First-principles data

With rev-vdW-DF2, we obtain for the reaction Cu(cyclo[CH2CH2CHCHCH2CHCHCH])(hfac)* → Cu(hfac)* + cyclo[CH2CH2CHCHCH2CHCHCH]* on Al/Cu-terminated θ-CuAl2(101) (hfac: hexafluoroacetylacetonate) a Cu-C distance in the transition state (breaking bond) of 3.91 Å, a magnitude of the transition state's imaginary frequency (rigid slab) of 11 cm-1, a net Bader charge on the adsorbate in the transition state of -2.98 e and a zero-point correction to the forward barrier of -0.02 eV.